Simulation summary

With r2SCAN-L, we obtain for Pd3Ni3Ag2AuIn6 [R3] (remark: doubtful: it includes the strain energy of another functional's geometry) a PdNiAuIn2–PdNiAgIn2 mixing energy (P3m1 endmembers as reference) of 0.844 meV/atom.